Q: What does LDA on r2SCAN+rVV10 geometries give for a freestanding ZrO2 membrane with (010) faces and 6 cation layers, derived from the polar oIII polymorph (Pca2_1) (polar axis along c, 2×1 supercell, clean surfaces, 1 Sr substituting for Zr in the second cation layer, 1 O vacancy, both per 54 Å² supercell) (remark: the same calculation in r2SCAN+rVV10 missed its lab check; includes a rearrangement of a face with the dopants in the middle)?
A: The segregation energy from the film center, negative if favorable is 0.410 eV per Sr.

Task: estimate the one-shot HSE06 on r2SCAN+rVV10 orbitals and geometries result for a free-standing Hf0.5Zr0.5O2 slab (parent phase: monoclinic P21/c, orientation: (-111), cation layers: 6) (Hf and Zr in alternate planes, with 2 H2O taken up on each face, doped with 1 Sr for Hf and 1 O vacancy per 44 Å² cell, dopants in the second cation layer at the face with the higher vacuum level before doping) (remark: the same calculation in r2SCAN+rVV10 missed its lab check).
Answer: segregation energy from the film center, negative if favorable -0.173 eV per Sr